DFT results

amorphous InGaZnO₄, O atom (bonded to 1 In, 1 Ga and 2 Zn; 3.02 Å from the defect) at an O vacancy holding one H (charge +1; as H on metal; the missing O was bonded to 2 In and 1 Zn; nearest metals In at 2.1 Å, In at 2.1 Å, Zn at 2.3 Å, Ga at 2.9 Å and Zn at 3.1 Å); HSE06 on r2SCAN geometries (remark: such values missed their lab check; a learned potential made the glass; the structure isn't a minimum in HSE06); ¹⁷O NMR quadrupolar coupling parameter C_Q: 3.18 MHz